Task: estimate the DFT (PBEsol) result for Cs2PtI2Br2 (Pmm2).
Answer: mean electronic relative permittivity 3.232 and long-wavelength refractive index (mean over directions) 1.798

Q: What does DFT (PBEsol) give for Mg$_2$Cd$_2$Zn$_2$Se$_5$S (#5) (remark: doubtful)?
A: The mean electronic relative permittivity is 6.323 and the long-wavelength refractive index (mean over directions) is 2.514.

Q: What does DFT (r2SCAN) give for Li$_4$Ta$_7$Nb$_5$O$_{32}$ (#1)?
A: The mean electronic relative permittivity is 4.895 and the long-wavelength refractive index (mean over directions) is 2.212.

Q: What does EV93 give for YScCSe (#160) (remark: doubtful)?
A: The mean electronic relative permittivity is 14.56 and the long-wavelength refractive index (mean over directions) is 3.816.

Task: estimate the PBEsol+U result for SrZn$_2$P$_2$ (#139) (remark: doubtful).
Answer: mean electronic relative permittivity 12.16 and long-wavelength refractive index (mean over directions) 3.487

Task: estimate the DFT (PBEsol) result for BeCd$_2$HgTe$_4$ (#121) (remark: doubtful).
Answer: mean electronic relative permittivity 10.15 and long-wavelength refractive index (mean over directions) 3.186

Task: estimate the DFT (PBEsol) result for CsCa$_2$O$_6$I (#146).
Answer: mean electronic relative permittivity 3.450, long-wavelength refractive index (mean over directions) 1.857 and birefringence (extraordinary less ordinary index) -0.041

Q: What does DFT (PBEsol) give for RaPdO2 (Cmcm) (remark: doubtful)?
A: The mean electronic relative permittivity is 5.739 and the long-wavelength refractive index (mean over directions) is 2.396.